Calculated properties

DFT-PBEsol gives magnesium selenide (P4<sub>2</sub>/mnm) (biaxial ε<sub>∥</sub> = -0.8%, (100) plane) an ε(0) of 7.0.
PET-OMAD-S (machine-learned potential) predicts that Ag<sub>3</sub>Cu<sub>2</sub>Zr<sub>3</sub> (P-62m) has an elastic stiffness c44 of 60.40 GPa, a Poisson's ratio (Voigt–Reuss–Hill average) of 0.376, an aggregate compressional wave velocity V<sub>P</sub> of 4.196 km/s, a polycrystalline transverse sound velocity of 1.870 km/s and a θ<sub>D</sub>^el of 241.6 K.